At the RPBE//rev-vdW-DF2 level, the decomposition of surface-bound MoBr$_{4}$ to surface-bound MoBr$_{3}$ and Br on Mo(110) with 5.3 coadsorbed I atoms per nm² (periodic surface cell of 1.12 square nanometres) (remark: the barrier may be too high, as the path starts above the reactants' lowest state; the layer rearranges into a higher form than its reference, and a lower one may exist; the barrier may be too low, as DFT didn't follow the whole path) shows an apparent activation barrier, referenced to the gas-phase reactant of 0.74 eV.
According to r²SCAN+rVV10//rev-vdW-DF2, the reaction Ru(acac)2(CO)2* → Ru(acac)2(CO)* + CO* on Ru(0001) precovered with 1.9 acac per nm² (1.59 nm² cell, acac: acetylacetonate) (remark: the same calculation in rev-vdW-DF2 missed its lab check on clean surfaces' barriers; the saddle has no imaginary mode on a rigid slab; any barrier to entering the layer is left out) has an apparent activation barrier, referenced to the gas-phase reactant of -2.34 eV.
According to r²SCAN+rVV10//rev-vdW-DF2, the reaction C2H2* → 2 CH* on Rh(111) precovered with 6.0 CO per nm² (1.01 nm² cell) (remark: the same calculation in rev-vdW-DF2 missed its lab check on clean surfaces' barriers; any barrier to entering the layer is left out; the slab's lower magnetic state isn't used) has an apparent activation barrier, referenced to the gas-phase reactant of -2.41 eV.